Cs2TiCl6 [Fm-3m], at 4 GPa
functional: PBE
remark: doubtful
hole effective mass mh* harmonically averaged over directions: 1.571 mₑ

TiSn2SiO8 [P3m1, #156], under 2 GPa
functional: PBE+U
electron band mass: 0.80 mₑ

monoclinic nickel diphosphide, +1.6% equibiaxial strain in (100)
functional: LDA
lowest zone-center optical phonon frequency (negative if imaginary): 93.95 cm-1

NbSiC2 [P3m1, #156], P3m1-ordered, unlike-pair fraction 25%
functional: PBE
ρ: 4.875 g/cc
mean distance to the closest neighbouring atom: 1.974 angstrom

Cs2PbSe3 [C2/m, #12], under 6 GPa
functional: WC
atomic volume: 30.6 Å³ per atom

antifluorite magnesium plumbide, constrained to the Mg2Sn lattice
functional: r2SCAN
remark: without LO-TO splitting
maximum zone-center phonon frequency (no LO-TO splitting): 226 cm-1

MgCo5O6 [Cm, #8]
functional: PBE
formation energy per atom: -0.99 eV/atom

HfTaNi6 [P-6m2, #187], +1% equibiaxial strain in (11-20)
functional: MACE-MPA-0 (machine-learned potential)
strain energy per atom: 2.712 meV/atom
mean in-plane stress (negative in compression): 3.437 GPa

TiSnNbS6 [P3m1, #156], +2% axial strain in the [11-20] direction
functional: PBE+D3(BJ)
atomic volume: 19.9 Å³ per atom

Sb2TiAlO6 [Pmm2], at 2.5 GPa
functional: PBEsol
magnetic moment per atom: 0.07 μ_B/atom

W2MoReS8 [P-6m2, #187]
functional: GFN1-xTB (tight binding)
remark: doubtful: it relaxed to a cell whose proportions differ from the given one's by over 8%
atomic volume: 17.3 Å³ per atom

Ge2SeTe [P3m1], -0.75% uniaxial strain along [11-20]
functional: PBEsol
mean ε_trans: 0.241 %

AlIn3Sb2P2 [Cmm2, #35], under 3 GPa
functional: PBE
calculated band gap Eg: 0.34 eV

InAlO3 [P63/mmc, #194], +2% equibiaxial strain in (10-10)
functional: PET-OMAD-S (machine-learned potential)
atomic volume: 11.2 Å³ per atom

Rh3Te8 [R-3, #148], -1.5% axial strain in the [1-100] direction
functional: PET-OMat-S (machine-learned potential)
strain energy per atom: 1.283 meV/atom
uniaxial normal stress (compression negative): -1.121 GPa

NiBi2SnO6 [Cm]
functional: PBE
remark: not the ground state; doubtful
largest single-site spin moment (m_max): 1.528 μ_B

Sb2SSeI2 [Pmn21, #31], -1.2% axial strain in the [010] direction
functional: MACE-MPA-0+D3(BJ) (machine-learned potential)
atomic volume: 30.7 Å³ per atom

PdNiGaAl [P4mm]
functional: PBE
atomic volume: 13.6 Å³ per atom

GaBNSb [R3m, #160]
functional: optB88-vdW
calculated band gap Eg: 0.00 eV

Y3Sc2BN6 [Cm, #8]
functional: PBEsol
formation energy per atom: -1.47 eV/atom

WMoSeS2Te, nanosheet, uniaxial strain εxx = +1.6%, x ∥ shortest lattice vector
functional: rSCAN
calculated band gap Eg: 1.52 eV

SrCuOS [Cmcm]
functional: PBEsol
atomic volume: 18.4 Å³ per atom

Y3Al2 [P42/mnm, #136], +2.4% axial strain in the [001] direction
functional: r2SCAN
density of states within about 0.4 eV of the Fermi energy: 1.025 states/eV per atom
strain energy per atom: 2.610 meV/atom
uniaxial normal stress (compression negative): 1.357 GPa

ordered Zr0.5Ti0.5N [P4/mmm, #123]
functional: MACE-MPA-0 (machine-learned potential)
C44: 100.5 GPa
Voigt-Reuss-Hill Poisson ratio ν_VRH: 0.289
speed of sound (longitudinal, polycrystalline): 8.215 km s⁻¹
polycrystalline shear wave velocity: 4.476 km s⁻¹
elastic-constant Debye temperature TD: 665.8 K